With DFT-HSE06, we obtain for ordered Sr₀.₂Ca₀.₈O [Immm] a theoretical least direct gap of 5.20 eV, a density of 3.76 g/cm³ and an energy above competing phases of 21 meV/atom.
With DFT-r2SCAN, we obtain for Li2AgBiO4 [P2/c] a theoretical least direct gap of 0.33 eV.